Calculated properties

Task: estimate the r2SCAN+rVV10 result for restructured a-SiO2 with F after adsorption of 4.1 HF molecules per nm² (1.45 nm² cell) (remark: a rebuilt layer, which a real surface needn't reach; one patch of a glass that a learned potential made).
Answer: vacuum level shift relative to the unmodified surface, referenced to the electrostatic potential deep in the slab -0.03 eV

Task: estimate the DD-RSH-CAM result for Gd_Zr in baddeleyite (ZrO2) (remark: this method missed its lab check).
Answer: highest stable charge state 1 e and lowest stable charge state q -1 e

Task: estimate the r2SCAN+rVV10 result for one Li atom on free-standing pristine monolayer 1H-WSe2, at 2% biaxial tension (remark: this method missed its lab check).
Answer: E_bind at the most favourable binding site, free-atom reference, positive when bound 1.51 eV, energy at the top of the pass-through barrier, relative to the atom far from the sheet 1.17 eV, E_f at the lowest-energy site (μ_Li = bulk Li) 0.11 eV and energy relative to bulk Li at the transition state for passing through 2.79 eV

Task: estimate the PBEsol result for Y,Ta-codoped polar orthorhombic Hf0.5Zr0.5O2 (Pca2₁) with 6.25% Y and 6.25% Ta on the cation sites ((001) film at +2% biaxial strain, one quasi-random Hf14Zr14Y2Ta2O64 cell, uniform polarization reversal with oxygen crossing the cation planes, through Pbcm) (remark: not checked against measurements).
Answer: activation barrier for ferroelectric switching 154.6 meV per formula unit, E_reversed − E_initial (dopants fixed in place) 0.2 meV per formula unit and spontaneous polarization Ps (half the switched charge along c) 70.4 μC/cm²

Q: What does r2SCAN give for an O atom (bonded to 1 Ga and 3 Zn; 3.09 Å from the defect) at interstitial H (charge -1; as a hydroxyl; nearest metals Ga at 2.5 Å, Zn at 2.6 Å, Zn at 2.7 Å, Zn at 2.8 Å and Ga at 2.8 Å) in non-crystalline Ga-Zn oxide of metal composition Ga:Zn = 1:2 (remark: such values missed their lab check; a learned potential made the glass; metals trap two of the electrons, and in HSE06 such forms are almost never as stable as charge +1)?
A: The ¹⁷O NMR quadrupolar coupling parameter C_Q is -3.66 MHz and the quadrupole asymmetry parameter η is 0.23.

Task: estimate the rev-vdW-DF2 result for W_3 on hydroxylated m-HfO2(-111) (2.3 terminal and 2.3 bridging OH groups per nm²) (lowest form found, unreacted with the surface) (remark: the same calculation in r2SCAN+rVV10 missed its lab check; rests on an intact structure that is metastable against reacting with the surface).
Answer: Eb = [n E_adatom/slab − E_cluster/slab − (n − 1) E_slab]/n 2.27 eV, ΔE for detaching one adatom to infinite separation on the surface 3.86 eV, energy per atom above the bulk-metal reference 3.77 eV and cluster binding energy per atom with respect to atoms in vacuum (> 0 if bound) 4.96 eV

Q: What does r2SCAN give for a Ga atom (bonded to 5 O; 3.16 Å from the defect) at interstitial H (charge -1; as H on metal; nearest metals Ga at 1.6 Å, Ga at 2.8 Å, Ga at 2.9 Å, Ga at 3.0 Å and Ga at 3.2 Å) in a-Ga2O3 (remark: such values missed their lab check; a learned potential made the glass; usually not the lowest form at this charge)?
A: The ⁷¹Ga QCC (C_Q) is -6.3 MHz and the quadrupole asymmetry parameter η is 0.23.

Q: What does LAK on r2SCAN geometries give for an In atom (bonded to 6 O; 3.39 Å from the defect) at interstitial H (charge -1; as H on metal; nearest metals Zn at 1.7 Å, In at 1.9 Å, In at 2.3 Å, In at 3.1 Å and In at 3.4 Å) in non-crystalline In-Zn oxide of metal composition In:Zn = 5:1 (remark: such values missed their lab check, which had only other elements; a learned potential made the glass; usually not the lowest form at this charge)?
A: The C_Q(¹¹⁵In) is -265 MHz.

Task: estimate the harmonic transition-state theory on rev-vdW-DF2 result for N2H4* decomposition to 2 NH2* on the (111) surface of iridium already carrying 1.9 cyclopentadienyl (Cp) groups per square nanometer (1.61 nm² cell) (remark: this method missed its lab check on clean surfaces' barriers; the layer has a lower arrangement that the search missed; any barrier to entering the layer is left out).
Answer: decadic logarithm of the reactive sticking coefficient at 300 °C in the absence of blocking by the layer 0.0

Task: estimate the r2SCAN result for Ca-substituted Pbca ZrO2 (antipolar orthorhombic), Ca/(all cations) = 6.25%, compensating O vacancy site fraction = 3.12% (clamped to the polar phase's (001) plane at -2% biaxial strain, in its own lowest orientation, one quasi-random Zr30Ca2O62 cell) (remark: not checked against measurements).
Answer: pseudocubic short-axis length 4.999 Å, intermediate pseudocubic lattice parameter 5.134 Å and pseudocubic long-axis length 5.306 Å

Q: What does rev-vdW-DF2 give for an ordered monolayer of the thiol C10H5F17S (R-SH → RS* + H*, R = 1H,1H,2H,2H-perfluorodecyl, H* on a surface anion) on rutile GeO2, clean (110) surface (2.24 molecules per nm², 2 per cell) (remark: this kind of calculation missed its lab check; sensitive to the slab's thickness; such tilts were far too large)?
A: The mean tilt angle θ of the tails relative to the surface normal is 53.5 degrees.

Q: What does r2SCAN+rVV10 + harmonic transition-state theory on rescaled rev-vdW-DF2 geometries and vibrations give for N in-diffusion at Co/Si-terminated CoSi(100) (1.3 N atoms/nm², from its most stable site up to 2.15 Å deep to that 2.15 to 4.3 Å deep) (remark: not checked against measurements; the slab may have a lower magnetic state; a lower route may have been missed)?
A: The log₁₀(k/s⁻¹) at 200 °C is -7.3, the log₁₀(k/s⁻¹) at 300 °C is -3.7 and the log₁₀(k/s⁻¹) at 400 °C is -1.2.

Task: estimate the r2SCAN+rVV10 result for the reaction SiH3Cl(g) → SiH2Cl* + H* (dissociative adsorption; SiH2Cl goes to the Ge rest atom and H to the Ge adatom) at an adatom and the nearest rest atom (bare Ge and bare Ge) on clean Ge(111)-(2×2) adatom reconstruction (1.66 nm² cell) (remark: not checked against measurements).
Answer: precursor-state adsorption energy before reaction (negative = bound) -0.34 eV, E_rxn (product vs. separated reactants) -0.16 eV and E(product, best site found) − E(separated reactants) -0.88 eV

Q: What does LAK on r2SCAN geometries give for an In atom (bonded to 5 O at 2.06 to 2.32 Å) in amorphous In-Ga-Zn oxide (In:Ga:Zn = 3:1:1) (defect-free, quenched sample 8) (remark: such values missed their lab check, which had only other elements; a learned potential made the glass; the sign means little, as η is near 1)?
A: The C_Q(¹¹⁵In) is 115 MHz.

Task: estimate the r2SCAN result for an O vacancy with added F near the interface of amorphous Al2O3 on β-Ga2O3(-201) (6.0 Å into the β-Ga2O3 from interface 1) (remark: one site in one model; not checked against measurements).
Answer: passivation reaction energy (negative if exothermic) exchanging atoms with F2 molecules (Fermi level at mid-gap of β-Ga2O3) -4.61 eV and passivation reaction energy (negative if exothermic) from HF, releasing 1/2 H2 (Fermi level at mid-gap of β-Ga2O3) -1.80 eV

Q: What does HSE06 on r2SCAN+rVV10 geometries give for (In, Gd)-codoped w-AlN with In on 12.5% and Gd on 12.5% of cation sites (stress-free, one quasi-random Al36In6Gd6N48 cell, lowest unconstrained path found for polarization reversal in 48 formula units) (remark: not checked against measurements)?
A: The activation barrier for ferroelectric switching is 67.0 meV per formula unit.

Task: estimate the ωB97M-V//r2SCAN+rVV10 result for the ligand transfer F* + BCl3 → Cl* + BFCl2, which hands Cl to a top Hf atom (originally bonded to 6 F) on a-HfOF2 (1.39 nm² cell) (remark: r2SCAN+rVV10 missed its lab check on barriers; a lower path may exist; one site of one small amorphous model; the barrier may be largely the molecule's release from another site).
Answer: activation energy Ea, referenced to the adsorbed state 0.55 eV, TS energy relative to separated reactants -0.17 eV and backward barrier from the adsorbed product state 0.54 eV

Q: What does B3LYP-D4/C-PCM give for the second intermediate in the aqueous cleavage of the Si-N bond of Si(NH2)(OH)2-NHSiH3 (a cluster model of silicon nitride) by HF2⁻ with NH4⁺ (3 further explicit waters, etchant at 1 mol/L, its parts already together, associative path; at this point: adduct)?
A: The length of the Si–N bond to the leaving group is 1.979 Å, the interatomic distance between Si and F in the new bond is 1.644 Å and the ∠(new ligand–central atom–leaving group) is 87 degrees.

Task: estimate the r2SCAN result for SiC (space group F-43m) (in tension along [210], other stresses relaxed).
Answer: lowest phonon frequency at 22.5% tensile strain (small-supercell wavevectors, translational modes excluded, negative if imaginary) 6.77 THz

Q: What does PBE0-D3(BJ)/SMD//B3LYP-D4 give for the aqueous cleavage of the Si-O bond of Si(CH3)2-O in the ring Si(CH3)2O(SiH2O)3 (a cluster model of a low-k organosilicate) by water (3 further explicit waters, in pure water, an alternative to the lowest path found, associative path) (remark: this method missed its lab check)?
A: The overall free-energy barrier ΔG‡ (25 °C, largest climb from the reactants or any earlier minimum) is 135.3 kJ/mol.

Task: estimate the HSE06 result for C_P in InAlP2 (space group P-4m2) (remark: not checked against measurements).
Answer: highest stable charge state 0.00 e and lowest stable charge state q -1 e

Q: What does RPBE//rev-vdW-DF2 give for the reaction Cu(hfac)(cod)* → Cu(cod)* + hfac* on Al-terminated θ-CuAl2(001) precovered with 3.8 CH3 per nm² (1.83 nm² cell, cod: 1,5-cyclooctadiene, hfac: hexafluoroacetylacetonate) (remark: the surface itself rearranges; the search may have missed a lower arrangement of the layer)?
A: The apparent activation barrier, referenced to the gas-phase reactant is -0.21 eV.

Q: What does RPBE give for N diffusion along the Σ3(111)[1-10] symmetric tilt GB in bcc Mo (remark: the same calculation in r2SCAN missed its lab check)?
A: The ΔE_sub of N relative to the most stable N state there is 1.09 eV and the energy of the N interstitial relative to the lowest-energy N configuration there is 0.00 eV.

Q: What does ωB97M-V/SMD//B3LYP-D4 give for the oxidation of the Ge–Si bond in GeH(SiH3)2-SiH3 (a cluster model of SiGe) by aqueous H2O2 in the presence of F⁻ (3 further explicit waters, etchant at 1 mol/L, its parts already together, multistep oxidation) (remark: this method missed its lab check; ωB97M-V's barriers for Ge and SiGe are far above those from measured etch rates)?
A: The overall free-energy barrier ΔG‡ (25 °C, largest climb from the reactants or any earlier minimum) is 91.9 kJ/mol and the log10 of the Eyring rate constant per bond (s⁻¹) at 25 °C and 1 M preassociated etchant is -3.3.